DFT results

DFT-r2SCAN gives AgHfO(AsO4) (C2/c) an electric field gradient V_zz at As of -1.57 ×10²¹ V/m², an EFG asymmetry parameter η at the As site of 0.14, a magnitude of the As quadrupole coupling constant of 11.8 MHz and a position of the highest-frequency peak in the arsenic NQR spectrum of 5.93 MHz.

r2SCAN+rVV10 gives CdI2-type PdTe2 an electric field gradient V_zz at Te of 9.59 ×10²¹ V/m² and an EFG asymmetry parameter η at the Te site of 0.00.

r2SCAN+rVV10 gives SnBi3 (R-3m, No. 166) an electric field gradient V_zz at Sn of 2.56 ×10²¹ V/m², an EFG asymmetry parameter η at the Sn site of 0.00, an electric field gradient V_zz at Bi of -14.1 ×10²¹ V/m², an EFG asymmetry parameter η at the Bi site of 0.04, a magnitude of the Bi quadrupole coupling constant of 144 MHz and a position of the highest-frequency peak in the bismuth NQR spectrum of 24.0 MHz.

DFT-r2SCAN predicts that Ti4C3N (R-3m, No. 166) has an electric field gradient V_zz at N of -0.53 ×10²¹ V/m², an EFG asymmetry parameter η at the N site of 0.00, a magnitude of the N quadrupole coupling constant of 0.261 MHz and a position of the highest-frequency peak in the nitrogen NQR spectrum of 0.196 MHz.

DFT-r2SCAN predicts that Zr3Cu4Ge2 (P-62m, No. 189) has an electric field gradient V_zz at Zr of -3.05 ×10²¹ V/m², an EFG asymmetry parameter η at the Zr site of 0.12, a magnitude of the Zr quadrupole coupling constant of 13.0 MHz, a position of the highest-frequency peak in the zirconium NQR spectrum of 3.88 MHz, an electric field gradient V_zz at Ge of -5.14 ×10²¹ V/m² and an EFG asymmetry parameter η at the Ge site of 0.00.

DFT-r2SCAN gives KRuAsO6 (P312, No. 149) an electric field gradient V_zz at K of -0.35 ×10²¹ V/m², an EFG asymmetry parameter η at the K site of 0.00, a magnitude of the K quadrupole coupling constant of 0.514 MHz, a position of the highest-frequency peak in the potassium NQR spectrum of 0.257 MHz, an electric field gradient V_zz at Ru of -39.0 ×10²¹ V/m² and an EFG asymmetry parameter η at the Ru site of 0.00.

r2SCAN+U gives Ni2Rh3O8 (C2/m, No. 12) an electric field gradient V_zz at Ni of 3.70 ×10²¹ V/m², an EFG asymmetry parameter η at the Ni site of 0.05, a magnitude of the Ni quadrupole coupling constant of 14.5 MHz and a position of the highest-frequency peak in the nickel NQR spectrum of 7.25 MHz.

DFT-r2SCAN predicts that Ti4Rh3Pd (Pmma, No. 51) has an electric field gradient V_zz at Pd of 5.46 ×10²¹ V/m², an EFG asymmetry parameter η at the Pd site of 0.30, a magnitude of the Pd quadrupole coupling constant of 87.1 MHz and a position of the highest-frequency peak in the palladium NQR spectrum of 25.7 MHz.

DFT-r2SCAN predicts that Ra2SrOsO6 (I4/m, No. 87) has an electric field gradient V_zz at Ra of -2.31 ×10²¹ V/m², an EFG asymmetry parameter η at the Ra site of 0.09, an electric field gradient V_zz at Sr of -0.58 ×10²¹ V/m², an EFG asymmetry parameter η at the Sr site of 0.03, a magnitude of the Sr quadrupole coupling constant of 4.29 MHz and a position of the highest-frequency peak in the strontium NQR spectrum of 0.714 MHz.

DFT-r2SCAN gives Y2AgIn2 (C2/m) an electric field gradient V_zz at Ag of 6.87 ×10²¹ V/m² and an EFG asymmetry parameter η at the Ag site of 0.04.

r2SCAN+rVV10 gives KLiY2Cl8 (P2/m) an electric field gradient V_zz at K of -1.58 ×10²¹ V/m², an EFG asymmetry parameter η at the K site of 0.78, a magnitude of the K quadrupole coupling constant of 2.31 MHz, a position of the highest-frequency peak in the potassium NQR spectrum of 1.27 MHz, an electric field gradient V_zz at Li of 0.112 ×10²¹ V/m² and an EFG asymmetry parameter η at the Li site of 0.51.

DFT-r2SCAN gives Mg3PdCu (Cmcm, No. 63) an electric field gradient V_zz at Cu of 0.38 ×10²¹ V/m², an EFG asymmetry parameter η at the Cu site of 0.06, a magnitude of the Cu quadrupole coupling constant of 2.02 MHz and a position of the highest-frequency peak in the copper NQR spectrum of 1.01 MHz.

DFT-r2SCAN gives LaNdZr2O7 (Imma) an electric field gradient V_zz at La of -15.3 ×10²¹ V/m², an EFG asymmetry parameter η at the La site of 0.04, a magnitude of the La quadrupole coupling constant of 76.2 MHz and a position of the highest-frequency peak in the lanthanum NQR spectrum of 16.3 MHz.

r2SCAN+rVV10 gives CuMnTeSe (R3m, No. 160) an electric field gradient V_zz at Cu of -3.08 ×10²¹ V/m², an EFG asymmetry parameter η at the Cu site of 0.04, a magnitude of the Cu quadrupole coupling constant of 16.4 MHz, a position of the highest-frequency peak in the copper NQR spectrum of 8.20 MHz, an electric field gradient V_zz at Mn of 1.44 ×10²¹ V/m² and an EFG asymmetry parameter η at the Mn site of 0.08.

DFT-r2SCAN predicts that Ta4AlGe (P4/mcc, No. 124) has an electric field gradient V_zz at Ta of 11.6 ×10²¹ V/m², an EFG asymmetry parameter η at the Ta site of 0.10, a magnitude of the Ta quadrupole coupling constant of 893 MHz, a position of the highest-frequency peak in the tantalum NQR spectrum of 191 MHz, an electric field gradient V_zz at Al of 1.53 ×10²¹ V/m² and an EFG asymmetry parameter η at the Al site of 0.00.

DFT-r2SCAN predicts that Y2Au6Ga (P-3m1) has an electric field gradient V_zz at Y of -3.02 ×10²¹ V/m², an EFG asymmetry parameter η at the Y site of 0.00, an electric field gradient V_zz at Ga of 0.98 ×10²¹ V/m², an EFG asymmetry parameter η at the Ga site of 0.00, a magnitude of the Ga quadrupole coupling constant of 4.07 MHz and a position of the highest-frequency peak in the gallium NQR spectrum of 2.04 MHz.